First-principles data

crystal & space group & case & method & remark & result \\
\hline
Mg$_8$N$_6$Zn & P6$_3$/mcm, hexagonal & electrons in the conduction band & r²SCAN + spin-orbit coupling & - & absolute Seebeck coefficient S(T = 600 K) at doping level N = 1e+18 cm⁻³ -375 uV/K; absolute Seebeck coefficient S(T = 600 K) at doping level N = 1e+19 cm⁻³ -189 uV/K; absolute Seebeck coefficient S(T = 600 K) at doping level N = 1e+20 cm⁻³ -60 uV/K \\
langasite-type CTGS & - & electrons in the conduction band & HSE06 + spin-orbit coupling & - & absolute Seebeck coefficient S(T = 600 K) at doping level N = 1e+18 cm⁻³ -585 uV/K; absolute Seebeck coefficient S(T = 600 K) at doping level N = 1e+19 cm⁻³ -388 uV/K; absolute Seebeck coefficient S(T = 600 K) at doping level N = 1e+20 cm⁻³ -206 uV/K; absolute Seebeck coefficient S(T = 600 K) at doping level N = 1e+21 cm⁻³ -71 uV/K \\
BiMg$_3$N & Pm$\bar{3}$m, cubic & p-type transport & r²SCAN + spin-orbit coupling & The undoped crystal's own electrons and holes change the coefficient by 10 μV/K or more up to 10¹⁸ per cm³ at 900 K, and the second set's often at heavier doping and lower temperature too. Those values hang on the gap, and on giving electrons and holes the same relaxation time. r2SCAN usually makes a gap too narrow. HSE06 gives these bands a gap of 0.80 eV & absolute Seebeck coefficient S(T = 600 K) at doping level N = 1e+18 cm⁻³ 480 uV/K; absolute Seebeck coefficient S(T = 600 K) at doping level N = 1e+19 cm⁻³ 287 uV/K; absolute Seebeck coefficient S(T = 600 K) at doping level N = 1e+20 cm⁻³ 121 uV/K; absolute Seebeck coefficient S(T = 600 K) at doping level N = 1e+21 cm⁻³ 48 uV/K \\
potassium hexafluoroarsenate & R$\bar{3}$, rhombohedral & p-type transport & HSE06 + spin-orbit coupling & The holes are so heavy that they may hop rather than move in bands, which the calculation assumes & absolute Seebeck coefficient S(T = 600 K) at doping level N = 1e+18 cm⁻³ 872 uV/K; absolute Seebeck coefficient S(T = 600 K) at doping level N = 1e+19 cm⁻³ 674 uV/K; absolute Seebeck coefficient S(T = 600 K) at doping level N = 1e+20 cm⁻³ 476 uV/K; absolute Seebeck coefficient S(T = 600 K) at doping level N = 1e+21 cm⁻³ 280 uV/K \\
AlCuS$_4$Zn$_2$ & I$\bar{4}$2m, tetragonal & electrons in the conduction band & HSE06 + spin-orbit coupling & - & absolute Seebeck coefficient S(T = 600 K) at doping level N = 1e+18 cm⁻³ -392 uV/K; absolute Seebeck coefficient S(T = 600 K) at doping level N = 1e+19 cm⁻³ -203 uV/K; absolute Seebeck coefficient S(T = 600 K) at doping level N = 1e+20 cm⁻³ -68 uV/K \\
löllingite (iron diarsenide) & - & electrons in the conduction band & r²SCAN + spin-orbit coupling & The undoped crystal's own electrons and holes change the coefficient by 10 μV/K or more up to 10¹⁹ per cm³ at 600 K and up to 10²⁰ at 900 K, and the second set's often at heavier doping and lower temperature too. Those values hang on the gap, and on giving electrons and holes the same relaxation time. r2SCAN usually makes a gap too narrow. HSE06 gives these bands a gap of 1.29 eV & absolute Seebeck coefficient S(T = 600 K) at doping level N = 1e+18 cm⁻³ -162 uV/K; absolute Seebeck coefficient S(T = 600 K) at doping level N = 1e+19 cm⁻³ -382 uV/K; absolute Seebeck coefficient S(T = 600 K) at doping level N = 1e+20 cm⁻³ -312 uV/K; absolute Seebeck coefficient S(T = 600 K) at doping level N = 1e+21 cm⁻³ -141 uV/K \\
AgMg2AlSe4 & I-42m & electrons & r²SCAN + spin-orbit coupling & - & absolute Seebeck coefficient S(T = 600 K) at doping level N = 1e+18 cm⁻³ -376 uV/K; absolute Seebeck coefficient S(T = 600 K) at doping level N = 1e+19 cm⁻³ -189 uV/K; absolute Seebeck coefficient S(T = 600 K) at doping level N = 1e+20 cm⁻³ -59 uV/K \\
Ga$_5$P$_3$Se$_3$ & Pmm2, orthorhombic & electrons in the conduction band & HSE06 + spin-orbit coupling & - & absolute Seebeck coefficient S(T = 600 K) at doping level N = 1e+18 cm⁻³ -451 uV/K; absolute Seebeck coefficient S(T = 600 K) at doping level N = 1e+19 cm⁻³ -267 uV/K; absolute Seebeck coefficient S(T = 600 K) at doping level N = 1e+20 cm⁻³ -153 uV/K; absolute Seebeck coefficient S(T = 600 K) at doping level N = 1e+21 cm⁻³ -81 uV/K \\
lead hexafluorozirconate & Cmme, orthorhombic & p-type transport & r²SCAN + spin-orbit coupling & - & absolute Seebeck coefficient S(T = 600 K) at doping level N = 1e+18 cm⁻³ 684 uV/K; absolute Seebeck coefficient S(T = 600 K) at doping level N = 1e+19 cm⁻³ 486 uV/K; absolute Seebeck coefficient S(T = 600 K) at doping level N = 1e+20 cm⁻³ 294 uV/K; absolute Seebeck coefficient S(T = 600 K) at doping level N = 1e+21 cm⁻³ 125 uV/K \\
ZrNiGe & Pnma & holes & HSE06 + spin-orbit coupling & - & absolute Seebeck coefficient S(T = 600 K) at doping level N = 1e+18 cm⁻³ -29 uV/K; absolute Seebeck coefficient S(T = 600 K) at doping level N = 1e+19 cm⁻³ -29 uV/K; absolute Seebeck coefficient S(T = 600 K) at doping level N = 1e+20 cm⁻³ -21 uV/K; absolute Seebeck coefficient S(T = 600 K) at doping level N = 1e+21 cm⁻³ 45 uV/K \\
Ca$_4$Sb$_2$Te & I$\bar{4}$2d, tetragonal & p-type transport & HSE06 + spin-orbit coupling & - & absolute Seebeck coefficient S(T = 600 K) at doping level N = 1e+18 cm⁻³ 485 uV/K; absolute Seebeck coefficient S(T = 600 K) at doping level N = 1e+19 cm⁻³ 294 uV/K; absolute Seebeck coefficient S(T = 600 K) at doping level N = 1e+20 cm⁻³ 139 uV/K; absolute Seebeck coefficient S(T = 600 K) at doping level N = 1e+21 cm⁻³ 39 uV/K \\
La$_4$N$_2$S$_3$ & Pnnm, orthorhombic & electrons in the conduction band & HSE06 + spin-orbit coupling & - & absolute Seebeck coefficient S(T = 600 K) at doping level N = 1e+18 cm⁻³ -594 uV/K; absolute Seebeck coefficient S(T = 600 K) at doping level N = 1e+19 cm⁻³ -396 uV/K; absolute Seebeck coefficient S(T = 600 K) at doping level N = 1e+20 cm⁻³ -208 uV/K; absolute Seebeck coefficient S(T = 600 K) at doping level N = 1e+21 cm⁻³ -57 uV/K \\